Computed values

Formula  Symmetry  Case  Functional  Remark  Result  experiment
orthorhombic BaYAgTe3  Cmcm, No. 63  -  LDA  doubtful: it includes the strain energy of another functional's geometry  E_form -1.3 eV/atom  -
tetragonal Hf4PdHg  P4/mmm, No. 123  -  SevenNet-l3i5 (machine-learned potential)  -  cell volume per atom 21 Å3/atom  -
tetragonal CeScSi  I4/mmm, No. 139  -  GGA-PBEsol  -  E_form -0.5 eV/atom  -
trigonal Pd2Cd3  P-3m1, No. 164  -  SG4  without LO-TO splitting  highest-frequency Γ mode without LO–TO splitting 189 cm^-1  -
monoclinic BeZnTe2  Cm, No. 8  -  GGA-PBEsol  -  low-frequency dielectric constant 10  -
rhombohedral Al2ScGaN4  R3m, No. 160  -  PET-OMAD-S+D3(BJ) (machine-learned potential)  -  cell volume per atom 9 Å3/atom  -
rhombohedral Mg2Cd3Se3Te2  R3m, No. 160  -  SevenNet-0 (machine-learned potential)  -  E_form -0.8 eV/atom  -
orthorhombic SnPb2SiO8  Cmmm, No. 65  -  r²SCAN  -  computed E_gap 0.2 eV  -
rhombohedral Ba4SSe3  R-3m, No. 166  -  TASK  -  harmonic average of the effective mass of holes over crystal directions 0.677 m₀  -
tetragonal LaHfCu2  P4/mmm, No. 123  -  r²SCAN  -  density ρ 9.210 g cm⁻³; mean nearest-neighbour distance 2.849 Å; lattice parameter along the a axis 3.341 Å; c 7.179 Å; average of the 13 shortest interatomic distances from the Cu site 3.075 Å  -
cubic K2NbBiO6  Fm-3m, No. 225  -  GGA-PBEsol  -  E_form -1.9 eV/atom  -
monoclinic Ca5As8  C2/m, No. 12  -  GGA-PBEsol  -  cell volume per atom 25 Å3/atom  -
CaCuF4  P21/c  -  r²SCAN  -  E_form -3.0 eV/atom  -
monoclinic Sc3AlN4  C2/m, No. 12  biaxially strained by +0.75% in the (001) plane  HSE  -  computed E_gap 1.3 eV  -
tetragonal Cs3Au2Cl2Br3  I4/mmm, No. 139  -  r2SCAN+D4  doubtful  harmonic average of the effective mass of holes over crystal directions 2.208 m₀  -
scrutinyite (PbO2)  -  uniaxial strain ε = +1% along [100]  HSE  -  computed Eg (direct) 0.349 eV; total energy per atom referenced to zero strain 0.451 meV per atom; tension-positive uniaxial stress 1.042 GPa  -
tetragonal MoMnFeAl  P4mm, No. 99  -  GGA-PBEsol  -  near-Fermi-level density of states (DOS, window half-width ≈ 0.2 eV) 0.453 states/eV per atom; ⟨vF⟩ 2.516 10⁵ m/s  -
orthorhombic BeZnS2  Pmn21, No. 31  -  r²SCAN  -  cell volume per atom 17 Å3/atom  -
trigonal NbMo3Se2Te6  P3m1, No. 156  -  rVV10  -  cell volume per atom 26 Å3/atom  -
hexagonal BaAgP  P-6m2, No. 187  uniaxial strain ε = -1.5% along [0001]  HSE  -  lattice parameter along the a axis 4.477 Å; c 4.483 Å; density ρ 5.895 g cm⁻³; mean nearest-neighbour distance 2.863 Å; shortest center-to-vertex distance in the P coordination polyhedron 2.585 Å; d_max from P to its first coordination shell 2.585 Å  -
AlB2-type ScB2  -  -  r²SCAN  doubtful: two programs disagree under PBEsol  phonon-induced electrical resistivity in the c direction at room temperature 9.270 μΩ-cm  resistivity = 55 μΩ cm (293 K, approximate, read from a figure)
NbRuNiAl  F-43m  -  r²SCAN  -  density ρ 8.266 g cm⁻³; mean nearest-neighbour distance 2.633 Å; lattice parameter along the a axis 6.080 Å; average of the 8 shortest interatomic distances from the Nb site 2.633 Å  -
trigonal NbGaF6  P312, No. 149  biaxially strained by -0.8% in the (0001) plane  r²SCAN  doubtful: it relaxed to a cell whose proportions differ from the given one's by over 8%; without LO-TO splitting  highest-frequency Γ mode without LO–TO splitting 660 cm^-1  -
orthorhombic MgSnAs2  Pna21, No. 33  at the lattice parameters of MgGeAs2  GGA-PBEsol  -  lowest zone-center optical phonon frequency (negative if imaginary) 14.91 cm^-1  -
GeSn2Se2Te  P3m1  -  PET-OMAD-S (machine-learned potential)  -  E_form -0.3 eV/atom  -
rhombohedral Pt4Ge4Te3S  R3, No. 146  -  HSE  doubtful: it includes the strain energy of another functional's geometry  mixing enthalpy with respect to P213 PtGeTe and P213 PtGeS 47.31 meV per atom  -
cubic YLi4Ag  F-43m, No. 216  -  HSE  -  cell volume per atom 19 Å3/atom  -
cubic Cs2AuCl  Fm-3m, No. 225  -  PET-OMat-S (machine-learned potential)  without LO-TO splitting  highest-frequency Γ mode without LO–TO splitting 69 cm^-1  -
Hf2ZrWN4  Pmm2  -  GGA-PBEsol  -  lowest zone-center optical phonon frequency (negative if imaginary) 106.9 cm^-1; electron-phonon coupling constant λ 0.448; electron MFP at room temperature 4.894 nm  -
triclinic Lu2IClBr4  P1, No. 1  -  rev-vdW-DF2  doubtful  harmonic average of the effective mass of holes over crystal directions 1.643 m₀  -
Cs2RbMg3H9  R-3m  -3% uniaxial strain along [11-20]  LC-ωPBE  -  computed E_gap 9.0 eV  -
tetragonal YCuTl5  P4/mmm, No. 123  -  HSE  -  E_form -0.1 eV/atom  -